crystal	symmetry	system	functional	remark	result
Fr<sub>2</sub>AsOF<sub>5</sub>	I4mm	neutral vacant arsenic site, periodic cell with 36 atoms	DFT (r2SCAN)	-	total magnetic moment per cell 1 μB; largest atomic spin magnetic moment 0.241 μB
YCaNaF<sub>6</sub>	P3	neutral hydrogen in an interstitial position, periodic cell with 27 atoms	AM05	-	total magnetic moment per cell 1 μB; largest atomic spin magnetic moment 0.368 μB
M-type GdTaO4	C2/c	F substituting for O (4-fold site), 12.5% F	DSH	doubtful: the run may have ended in a false, metastable or unconverged electronic or spin state	total magnetic moment per cell 13 μB
Al<sub>4</sub>Ni<sub>2</sub>RhRu	P4/mmm	cobalt at the ruthenium position, 1-in-4 replacement	DFT (r2SCAN)	doubtful	total magnetic moment per cell 2.962 μB
zircon-type VBiO<sub>4</sub>	-	bromine at the oxygen position, 1-in-24 replacement	OFR2	-	total magnetic moment per cell 1 μB; largest atomic spin magnetic moment 0.846 μB
InGd<sub>3</sub>O<sub>6</sub>	Cmc2<sub>1</sub>	neutral antisite indium on the gadolinium sublattice (site 1 of 2), periodic cell with 40 atoms	DFT (r2SCAN)	-	total magnetic moment per cell 77 μB; largest atomic spin magnetic moment 6.752 μB
MnTl<sub>2</sub>GeCl<sub>6</sub>	R-3	neutral chlorine self-interstitial, periodic cell with 30 atoms	r2SCAN+rVV10	not the ground state	total magnetic moment per cell 14 μB; largest atomic spin magnetic moment 4.429 μB
AlFeLa<sub>2</sub>O<sub>6</sub>	I4/m	neutral vacant aluminum site, periodic cell with 40 atoms	DFT (r2SCAN)	not the ground state	total magnetic moment per cell 17 μB; largest atomic spin magnetic moment 3.616 μB